DFT results

Crystal & System & Method & Remark & Stable charge state at the Ge VBM [e] & Stable defect charge at the n-type limit of the Ge gap (EF = E_CBM) [e] \\
\hline
Ge monovacancy near the interface between GeO2 and Ge(001) & 5.1 Å from interface 1 into the Ge, bonded to 4 Ge atoms & HISS & one site in one model; shallow levels aren't counted & 0.00 & -2 \\